We ran HISS on cubic Co3Ni (Pm-3m) (external pressure of 1.5 GPa) and found that its magnetic moment per atom is 1.6 μB per atom.
When hexagonal MoP (+2.4% [1-100] uniaxial strain, lateral dimensions fixed) is calculated with rVV10, the DOS within ~0.2 eV of E_F is 0.465 states/eV per atom, the average Fermi velocity is 5.389 10⁵ m/s, the total energy per atom referenced to zero strain is 8.218 meV/atom and the uniaxial stress σ (positive in tension) is 7.218 GPa.
We ran MACE-MPA-0 (machine-learned potential) on hexagonal HfPdNiAl (P6_3mc) and found that its Hill shear modulus is 56.95 GPa, its Young's modulus (Voigt–Reuss–Hill average) is 152.2 GPa, its single-crystal elastic constant C11 is 219.9 GPa, its single-crystal elastic constant C12 is 112.8 GPa, its single-crystal elastic constant C13 is 110.5 GPa and its single-crystal elastic constant C33 is 297.2 GPa.
We ran GGA-PBEsol on GeSi6C (P-42m) (on the lattice of SnSi6C) and found that its DOS within ~0.2 eV of E_F is 0.074 states/eV per atom.
We ran PET-MAD-S 1.6+D3(BJ) (machine-learned potential) on rhombohedral Li2AgBiBr6 (R3) and found that its lowest zone-center optical phonon frequency (negative if imaginary) is 41.75 cm-1.
When orthorhombic ordered K0.5Li0.5CuBr2 (I222) (uniaxial strain ∥ [010]: +1%) is calculated with PBEsol+D3, the V/N is 24 A^3/atom.
When Ti3Mn (Immm) (at 1.5 GPa) is calculated with PET-OMAD-S (machine-learned potential), the V/N is 14 A^3/atom.
We ran r2SCANh on orthorhombic Cu2ZnSiSe2Te2 (Fmm2) and found that its computed E_g (direct) is 1.004 eV.
When orthorhombic ordered Mg0.4Zn0.2Cd0.4O (Imm2) is calculated with HISS, the computed E_g (direct) is 3.076 eV.
We ran r2SCAN meta-GGA on rhombohedral Ga2Al5P7 (R3m) and found that its hole eff. mass (directional harmonic avg.) is 0.373 m0.
We ran GGA-PBEsol on trigonal Ga4NP2Sb (P3m1) (uniaxial strain ∥ [1-100]: -2%) and found that its V/N is 20 A^3/atom.
We ran DFT-LDA on tetragonal Bi3O4Br (P4/mmm) and found that its formation energy from the elements is -1.5 eV per atom.
When HfPt2Se5Te (Cm) is calculated with r2SCAN+rVV10, the V/N is 24 A^3/atom.
We ran PET-MAD-S 1.6 (machine-learned potential) on Ca6Mg3CdAl2 (I4mm) and found that its B_0 is 29 GPa.
When V2O5 (Pmmn) is measured, a = 11.51, c = 4.37 Å (single crystal, on the paper's own axes). When unstrained V2O5 (shcherbinaite, Pmmn) is measured, the density is 3.36 g/cm³ (synthetic). We ran r2SCAN meta-GGA on α-V2O5 (uniaxial strain ∥ [010]: +4.5%) and found that its cell length a is 3.476 Å, its cell parameter along the b axis is 12.04 Å, its density is 3.414 g/cm³, its mean nearest-neighbour (NN) spacing is 1.686 Å, its d_max from V to its first coordination shell is 2.124 Å and its ⟨ε_⊥⟩ is -2.573 %.
We ran MACE-MPA-0 (machine-learned potential) on orthorhombic Ba2CuNiGe6 (Amm2) and found that its Hill shear modulus is 29.91 GPa, its Young's modulus (Voigt–Reuss–Hill average) is 76.81 GPa, its VRH Poisson's ratio is 0.284, its polycrystalline longitudinal sound velocity is 3.926 km s⁻¹, its transverse elastic wave velocity in the polycrystal is 2.156 km s⁻¹ and its θ_D from elastic constants is 257.4 K.